An O atom (bonded to 1 In, 1 Ga and 1 Zn; 2.82 Å from the defect) at an O vacancy (charge +2; the missing O was bonded to 1 In, 1 Ga and 1 Zn; nearest metals In at 2.5 Å, Zn at 2.7 Å, Ga at 2.8 Å, Zn at 3.0 Å and In at 3.1 Å) in low-density amorphous InGaZnO4 (5.24 g/cm³) was studied in HSE06 on r²SCAN geometries (remark: such values missed their lab check; a learned potential made the glass), where its ¹⁷O quadrupolar coupling constant C_Q equals 5.65 MHz.